Nb2S3Se [P3m1] by rev-vdW-DF2 (remark: doubtful) => density of states within about 0.4 eV of the Fermi energy 0.689 states/eV per atom